Relaxed structures from a DFT study of the Ga vacancy at the perfect basal screw dislocation in GaN (P63mc)

They can include metastable forms and reference structures, such as a clean host or a free molecule. Learned potentials proposed many of the starting structures, and made any amorphous part.

The defect in the dipole's cell (Ga287N288, charge -3), relaxed in r2SCAN:
575
Lattice="16.6421 -15.5336 1.5917 16.5744 15.5336 -1.592 0 0 12.7345" pbc="T T T"
N 23.265 7.436 -0.71
Ga 10.365 8.075 -0.61
N 12.208 7.44 -0.465
Ga 21.433 8.081 -0.537
N 21.435 10.043 -0.503
Ga 12.212 10.668 -0.462
N 21.413 4.9 -0.449
Ga 12.216 5.496 -0.418
N 17.729 7.464 -0.418
Ga 15.891 8.094 -0.399
N 15.895 10.044 -0.389
Ga 17.733 10.682 -0.394
N 15.892 4.869 -0.325
Ga 17.733 5.511 -0.346
N 17.735 12.634 -0.313
Ga 15.892 13.27 -0.275
N 12.198 2.259 -0.193
N 17.716 2.288 -0.173
Ga 15.891 2.918 -0.167
N 15.915 -0.313 0.123
N 21.402 -0.312 0.075
Ga 17.752 0.338 0.086
Ga 12.24 0.313 0.17
N 3.864 2.273 0.216
Ga 29.733 2.909 0.219
N 17.769 -2.896 0.305
Ga 15.937 -2.263 0.283
N 12.245 -2.923 0.379
Ga 21.491 -2.259 0.385
N 10.429 -0.33 0.37
N 26.007 2.226 0.401
Ga 10.414 -2.276 0.524
N 10.405 -5.506 0.645
Ga 7.607 2.902 0.567
N 7.61 4.848 0.618
Ga 26.034 5.453 0.619
Ga 23.318 -4.836 0.679
N 23.308 -2.902 0.686
Ga 6.702 -4.86 0.924
N 24.204 4.808 0.929
Ga 24.199 8.069 0.858
N 27.024 -5.524 0.974
N 6.691 -2.898 0.958
Ga 24.191 2.812 0.963
Ga 9.44 5.487 0.971
N 9.431 7.432 0.969
Ga 27.039 -2.279 1.137
N 20.494 7.467 1.071
Ga 13.128 8.086 1.136
N 13.137 10.029 1.138
Ga 20.504 10.674 1.106
N 28.883 -2.93 1.245
Ga 4.855 -2.277 1.174
N 9.39 2.242 1.24
N 13.139 4.856 1.197
N 18.656 4.88 1.249
Ga 20.5 5.512 1.152
N 14.969 7.453 1.193
Ga 18.657 8.095 1.166
N 18.661 10.048 1.187
Ga 14.969 10.679 1.208
Ga 6.646 0.347 1.319
N 20.478 2.29 1.313
Ga 14.975 5.503 1.255
N 14.98 12.626 1.304
Ga 18.658 13.267 1.286
N 27.116 -0.352 1.367
N 4.842 -0.323 1.397
N 14.96 2.272 1.441
Ga 13.132 2.91 1.388
Ga 18.655 2.923 1.393
N 32.544 -0.314 1.492
Ga 1.149 0.329 1.5
Ga 28.881 0.316 1.484
N 15.008 -13.256 1.744
N 18.704 -0.301 1.688
Ga 14.998 0.323 1.694
Ga 20.558 0.351 1.67
Ga 18.682 -12.61 1.764
N 13.17 -0.325 1.777
N 28.823 2.268 1.809
Ga 4.795 2.927 1.847
N 18.701 -10.66 1.918
Ga 15.011 -10.032 1.927
N 15.008 -2.909 1.892
Ga 13.173 -2.276 1.943
Ga 18.71 -2.25 1.881
N 13.182 -10.671 1.994
Ga 20.537 -10.016 2.004
N 15.012 -8.079 1.992
Ga 18.701 -7.429 2.008
N 18.704 -5.483 1.991
Ga 15.014 -4.858 1.985
N 20.538 -2.89 1.986
Ga 9.445 0.313 1.953
N 6.59 2.237 2.031
Ga 26.966 2.877 1.983
N 20.537 -8.074 2.098
Ga 13.167 -7.456 2.058
N 13.175 -5.503 2.067
Ga 20.55 -4.837 2.063
N 9.461 -8.107 2.227
Ga 9.472 -4.868 2.248
N 9.463 -2.912 2.157
N 24.472 -0.375 2.22
N 26.991 4.843 2.176
Ga 6.662 5.493 2.201
Ga 24.236 -7.446 2.316
N 24.249 -5.506 2.293
Ga 24.293 -2.242 2.302
N 7.635 -5.499 2.494
Ga 7.641 -2.264 2.539
Ga 23.278 5.464 2.528
N 23.268 7.437 2.468
Ga 26.092 -4.871 2.555
N 10.382 4.844 2.602
Ga 10.362 8.081 2.58
Ga 21.434 8.083 2.647
N 26.112 -2.954 2.681
N 23.208 2.235 2.671
N 21.423 4.881 2.738
N 12.204 7.442 2.72
N 21.436 10.044 2.68
Ga 12.204 10.672 2.726
N 3.922 -2.903 2.766
N 7.689 -0.318 2.755
Ga 10.373 2.903 2.83
Ga 12.214 5.497 2.766
Ga 17.736 5.508 2.836
N 17.73 7.462 2.763
Ga 15.891 8.093 2.784
N 15.897 10.043 2.795
Ga 17.734 10.681 2.79
Ga 29.775 -2.267 2.87
Ga 21.422 2.917 2.877
N 15.895 4.867 2.857
N 17.737 12.633 2.871
Ga 15.894 13.269 2.911
Ga 3.904 0.338 3.038
Ga 26.085 0.263 3.004
N 12.197 2.258 2.989
N 17.719 2.281 3.005
Ga 15.893 2.915 3.015
N 2.085 -0.316 3.063
N 29.799 -0.322 3.07
Ga 31.61 0.324 3.11
N 17.763 -13.257 3.334
Ga 15.924 -12.618 3.35
N 15.931 -0.314 3.295
N 21.449 -0.312 3.325
Ga 17.774 0.332 3.257
Ga 12.238 0.314 3.352
N 3.863 2.274 3.4
Ga 29.737 2.904 3.41
N 15.942 -10.666 3.506
Ga 17.775 -10.021 3.515
N 17.772 -2.896 3.483
Ga 15.938 -2.264 3.464
Ga 23.288 0.321 3.455
N 21.464 -10.66 3.597
Ga 12.243 -10.048 3.607
N 17.776 -8.073 3.593
Ga 15.935 -7.44 3.583
N 15.939 -5.49 3.578
Ga 17.782 -4.843 3.573
N 12.245 -2.923 3.562
Ga 21.482 -2.257 3.582
N 10.427 -0.329 3.553
N 26.022 2.245 3.578
N 12.242 -8.088 3.658
Ga 21.467 -7.432 3.706
N 21.47 -5.49 3.677
Ga 12.246 -4.873 3.664
Ga 10.414 -2.275 3.706
Ga 10.395 -7.467 3.802
N 10.406 -5.505 3.826
Ga 7.608 2.902 3.751
N 7.61 4.848 3.802
Ga 26.05 5.471 3.806
N 23.302 -8.095 3.886
Ga 23.315 -4.838 3.862
N 23.297 -2.909 3.854
Ga 24.203 8.079 4.039
Ga 6.702 -4.856 4.107
N 6.691 -2.896 4.141
N 24.217 4.857 4.111
N 27.015 -5.515 4.168
Ga 24.21 2.883 4.162
Ga 9.439 5.49 4.155
N 9.427 7.435 4.154
N 20.493 7.467 4.249
Ga 27.015 -2.264 4.328
Ga 20.498 5.509 4.333
Ga 13.127 8.09 4.319
Ga 18.657 8.095 4.348
N 13.135 10.032 4.321
Ga 20.503 10.677 4.288
N 28.863 -2.924 4.435
Ga 4.855 -2.275 4.357
N 9.39 2.241 4.424
N 13.137 4.857 4.38
N 18.653 4.879 4.431
Ga 14.974 5.504 4.436
N 14.967 7.454 4.375
N 18.661 10.048 4.37
Ga 14.967 10.68 4.391
Ga 6.646 0.347 4.502
N 20.463 2.284 4.503
N 14.979 12.626 4.487
Ga 18.659 13.268 4.469
N 4.842 -0.322 4.579
N 27.041 -0.342 4.59
N 14.958 2.271 4.619
Ga 13.13 2.911 4.57
Ga 18.649 2.921 4.578
N 32.553 -0.316 4.675
Ga 1.154 0.331 4.683
Ga 28.83 0.309 4.692
N 15.011 -13.258 4.93
Ga 18.681 -12.61 4.947
N 18.683 -0.306 4.873
Ga 15 0.322 4.868
Ga 20.529 0.344 4.885
N 13.171 -0.325 4.955
N 28.824 2.266 4.996
Ga 4.795 2.927 5.031
N 18.7 -10.661 5.101
Ga 15.013 -10.032 5.11
N 15.009 -2.909 5.072
Ga 13.174 -2.275 5.124
Ga 18.701 -2.253 5.069
Ga 9.445 0.313 5.137
N 13.184 -10.673 5.176
Ga 20.536 -10.017 5.188
N 15.013 -8.079 5.175
Ga 13.169 -7.454 5.241
Ga 18.7 -7.43 5.192
N 18.701 -5.485 5.175
Ga 15.015 -4.858 5.168
N 20.526 -2.894 5.171
N 24.222 -0.281 5.248
N 6.589 2.237 5.214
Ga 26.971 2.869 5.171
N 20.536 -8.074 5.282
N 13.175 -5.501 5.25
Ga 20.547 -4.837 5.252
N 9.464 -2.909 5.339
N 9.467 -8.093 5.41
Ga 9.474 -4.863 5.429
N 27.001 4.847 5.359
Ga 6.663 5.494 5.385
Ga 24.234 -7.439 5.503
N 24.241 -5.498 5.478
Ga 24.226 -2.202 5.469
N 23.262 7.47 5.645
N 7.637 -5.492 5.675
Ga 26.071 -4.838 5.741
Ga 7.641 -2.263 5.723
Ga 23.269 5.506 5.704
N 23.2 2.287 5.828
N 10.382 4.844 5.785
Ga 10.357 8.095 5.76
Ga 21.427 8.093 5.828
N 3.923 -2.901 5.948
N 26.058 -2.906 5.867
N 7.689 -0.318 5.939
N 21.419 4.898 5.921
Ga 12.212 5.501 5.949
N 12.199 7.448 5.903
N 17.728 7.464 5.945
N 21.433 10.052 5.862
Ga 12.199 10.679 5.908
Ga 10.374 2.904 6.014
N 15.889 4.869 6.039
Ga 17.731 5.509 6.017
Ga 15.89 8.094 5.967
N 15.897 10.043 5.977
Ga 17.734 10.683 5.972
Ga 29.772 -2.263 6.055
Ga 21.41 2.93 6.062
N 17.738 12.634 6.053
Ga 15.895 13.271 6.092
N 2.087 -0.314 6.246
N 29.812 -0.321 6.243
Ga 3.906 0.339 6.222
N 12.197 2.258 6.172
N 17.704 2.282 6.184
Ga 15.885 2.917 6.196
Ga 25.931 0.258 6.279
Ga 31.615 0.326 6.286
Ga 17.752 0.333 6.439
N 17.765 -13.256 6.519
Ga 15.927 -12.616 6.534
N 15.911 -0.315 6.473
N 21.413 -0.301 6.524
Ga 12.239 0.313 6.533
Ga 15.936 -2.264 6.648
N 3.865 2.274 6.584
Ga 29.739 2.91 6.593
N 15.942 -10.665 6.69
Ga 17.775 -10.022 6.699
N 12.247 -2.92 6.744
N 17.765 -2.9 6.668
N 10.428 -0.329 6.736
Ga 23.224 0.397 6.75
N 21.464 -10.659 6.781
Ga 12.247 -10.045 6.79
N 12.245 -8.085 6.84
N 17.775 -8.075 6.776
Ga 15.935 -7.44 6.767
N 15.937 -5.492 6.762
Ga 12.248 -4.87 6.847
Ga 17.78 -4.844 6.758
Ga 21.458 -2.243 6.776
N 25.998 2.261 6.751
Ga 21.468 -7.432 6.889
N 21.47 -5.494 6.859
Ga 10.415 -2.276 6.89
Ga 7.608 2.902 6.935
Ga 10.402 -7.453 6.984
N 10.408 -5.495 7.008
Ga 23.307 -4.815 7.043
N 23.273 -2.886 7.03
N 7.61 4.847 6.985
Ga 26.064 5.5 6.981
N 23.302 -8.094 7.07
Ga 24.2 8.067 7.231
N 27.007 -5.497 7.344
Ga 6.702 -4.858 7.293
N 6.692 -2.897 7.325
Ga 24.203 2.984 7.292
N 24.236 4.945 7.26
Ga 9.439 5.493 7.336
N 9.426 7.437 7.333
N 20.489 7.477 7.43
Ga 4.856 -2.276 7.541
Ga 27.007 -2.229 7.515
Ga 20.489 5.519 7.516
Ga 13.127 8.092 7.501
Ga 18.655 8.098 7.531
N 13.137 10.034 7.5
Ga 20.503 10.676 7.474
N 28.856 -2.92 7.615
N 9.39 2.241 7.608
N 13.136 4.857 7.562
N 18.642 4.882 7.611
Ga 14.972 5.505 7.62
N 14.967 7.455 7.558
N 18.659 10.051 7.553
Ga 14.968 10.682 7.572
Ga 6.647 0.346 7.686
N 20.434 2.28 7.669
N 14.981 12.627 7.667
Ga 18.659 13.268 7.653
N 4.843 -0.323 7.763
N 27.103 -0.318 7.753
N 14.955 2.272 7.804
Ga 13.129 2.911 7.754
Ga 18.639 2.921 7.756
N 32.554 -0.314 7.856
Ga 1.156 0.331 7.866
Ga 28.862 0.323 7.864
N 18.636 -0.308 8.043
N 15.013 -13.256 8.114
Ga 18.682 -12.609 8.131
N 13.166 -0.325 8.14
N 24.467 -0.291 8.127
Ga 14.994 0.321 8.052
Ga 20.51 0.331 8.097
N 28.823 2.278 8.179
Ga 4.796 2.928 8.215
N 18.701 -10.66 8.285
Ga 15.013 -10.031 8.296
N 15.008 -2.91 8.257
Ga 13.174 -2.275 8.309
Ga 18.704 -2.248 8.254
Ga 9.447 0.312 8.321
Ga 26.959 2.869 8.341
N 13.185 -10.669 8.362
Ga 20.536 -10.015 8.372
N 15.014 -8.078 8.36
Ga 13.168 -7.454 8.427
Ga 18.699 -7.433 8.376
N 13.174 -5.501 8.435
N 18.697 -5.492 8.359
Ga 15.014 -4.859 8.352
Ga 20.544 -4.839 8.432
N 20.518 -2.916 8.351
N 6.59 2.237 8.398
N 20.537 -8.073 8.467
N 9.464 -2.91 8.524
N 26.991 4.843 8.543
N 9.478 -8.07 8.591
Ga 9.473 -4.867 8.616
Ga 24.211 -2.112 8.633
Ga 6.663 5.495 8.566
Ga 24.233 -7.43 8.684
N 24.24 -5.489 8.654
N 23.213 2.478 8.835
N 23.262 7.441 8.837
N 7.635 -5.496 8.862
Ga 26.067 -4.817 8.92
Ga 7.642 -2.265 8.907
Ga 23.264 5.444 8.898
Ga 10.361 8.089 8.936
N 10.382 4.845 8.967
Ga 21.432 8.08 9.012
N 21.434 10.045 9.047
N 3.923 -2.901 9.133
N 26.056 -2.889 9.052
N 7.69 -0.319 9.123
N 21.392 4.913 9.102
Ga 12.213 5.499 9.132
N 12.203 7.445 9.085
N 17.728 7.466 9.13
Ga 12.203 10.68 9.086
Ga 29.775 -2.26 9.228
Ga 10.374 2.904 9.197
Ga 21.434 2.915 9.188
N 15.889 4.869 9.223
Ga 17.73 5.512 9.2
Ga 15.891 8.095 9.15
N 15.897 10.044 9.16
Ga 17.734 10.683 9.156
N 17.738 12.634 9.237
Ga 15.895 13.271 9.274
N 2.088 -0.315 9.43
N 29.823 -0.318 9.425
Ga 3.907 0.338 9.406
Ga 25.889 0.306 9.359
N 12.198 2.258 9.357
N 17.701 2.281 9.372
Ga 15.883 2.917 9.381
Ga 31.622 0.328 9.471
Ga 17.737 0.327 9.617
N 17.765 -13.255 9.703
Ga 15.927 -12.615 9.719
N 15.9 -0.317 9.662
N 21.322 -0.34 9.668
Ga 12.24 0.313 9.72
Ga 15.935 -2.265 9.832
N 3.865 2.274 9.767
Ga 29.735 2.911 9.777
N 15.943 -10.664 9.875
Ga 17.775 -10.021 9.883
N 15.937 -5.491 9.947
Ga 17.78 -4.844 9.94
N 12.247 -2.921 9.93
N 17.766 -2.9 9.855
Ga 21.469 -2.189 9.94
N 10.429 -0.33 9.921
N 25.995 2.243 9.936
N 21.465 -10.659 9.964
Ga 12.241 -10.049 9.977
N 12.244 -8.087 10.026
N 17.775 -8.075 9.962
Ga 15.935 -7.44 9.951
N 21.476 -5.486 10.043
Ga 12.247 -4.871 10.033
Ga 21.471 -7.426 10.073
Ga 10.415 -2.277 10.075
Ga 7.608 2.902 10.118
Ga 10.4 -7.457 10.175
N 10.408 -5.497 10.197
Ga 23.312 -4.794 10.214
N 23.303 -2.856 10.216
N 7.61 4.847 10.168
Ga 26.034 5.464 10.17
N 23.303 -8.093 10.251
Ga 24.158 2.829 10.384
Ga 24.197 8.062 10.408
N 27.016 -5.507 10.512
Ga 6.701 -4.861 10.477
N 6.691 -2.898 10.509
N 24.215 4.85 10.481
Ga 9.439 5.492 10.519
N 9.428 7.437 10.515
N 20.489 7.477 10.622
Ga 4.855 -2.277 10.725
Ga 27.018 -2.238 10.675
N 13.138 4.856 10.746
Ga 20.489 5.518 10.691
N 14.969 7.454 10.742
Ga 13.128 8.088 10.683
Ga 18.655 8.098 10.717
N 13.138 10.031 10.681
N 18.659 10.051 10.738
Ga 20.503 10.673 10.657
N 28.866 -2.917 10.793
N 9.39 2.241 10.791
N 20.449 2.303 10.846
N 18.642 4.887 10.798
Ga 14.975 5.504 10.805
Ga 14.969 10.681 10.755
Ga 18.658 13.267 10.837
N 4.842 -0.323 10.948
N 27.064 -0.314 10.88
Ga 6.646 0.346 10.87
Ga 13.131 2.91 10.939
Ga 18.639 2.931 10.932
N 14.983 12.627 10.85
N 32.557 -0.315 11.041
Ga 28.844 0.32 11.018
N 14.959 2.272 10.993
Ga 1.157 0.331 11.05
Ga 20.451 0.344 11.14
N 18.615 -0.307 11.248
Ga 14.998 0.322 11.244
N 15.011 -13.254 11.299
Ga 18.683 -12.609 11.315
N 13.169 -0.325 11.328
N 15.008 -2.909 11.444
Ga 18.707 -2.25 11.433
N 28.809 2.273 11.359
Ga 4.796 2.927 11.398
N 13.183 -10.669 11.548
N 18.702 -10.66 11.469
Ga 15.012 -10.031 11.48
N 15.013 -8.078 11.544
N 18.701 -5.487 11.542
Ga 15.014 -4.858 11.537
N 20.53 -2.904 11.546
Ga 13.174 -2.275 11.495
Ga 9.446 0.312 11.504
Ga 26.941 2.868 11.524
Ga 20.537 -10.015 11.554
N 20.538 -8.072 11.648
Ga 13.167 -7.456 11.611
Ga 18.7 -7.43 11.559
N 13.175 -5.502 11.62
Ga 20.548 -4.835 11.613
N 6.59 2.237 11.581
N 9.463 -2.912 11.709
N 24.531 -0.415 11.722
N 26.986 4.835 11.729
Ga 6.663 5.494 11.749
N 9.467 -8.096 11.776
N 24.246 -5.488 11.835
Ga 9.471 -4.868 11.801
Ga 24.234 -7.432 11.863
Ga 24.293 -2.27 11.854
N 7.634 -5.501 12.046
Ga 26.095 -4.864 12.102
Ga 7.641 -2.265 12.09
N 23.182 2.31 12.128
Ga 23.28 5.457 12.077
N 26.119 -2.947 12.232
N 10.382 4.845 12.151
N 3.922 -2.904 12.317
N 7.69 -0.319 12.307
Ga 23.077 0.423 12.349
Ga 29.778 -2.263 12.409
Ga 10.374 2.904 12.381
Ga 21.376 2.952 12.391
N 2.085 -0.316 12.616
N 29.808 -0.318 12.594
Ga 3.905 0.338 12.591
Ga 26.075 0.263 12.58
Ga 31.616 0.326 12.648
N 17.765 -13.256 12.886
Ga 15.927 -12.615 12.901
N 15.943 -10.664 13.058
N 21.465 -10.659 13.148
Ga 17.776 -10.021 13.067
N 17.777 -8.073 13.145
Ga 15.936 -7.44 13.135
N 15.939 -5.49 13.131
Ga 17.782 -4.842 13.123
Ga 12.236 -10.051 13.16
N 12.239 -8.09 13.21
N 21.474 -5.492 13.228
Ga 12.245 -4.874 13.216
Ga 21.469 -7.432 13.256
N 23.304 -8.094 13.433
Ga 10.393 -7.469 13.356
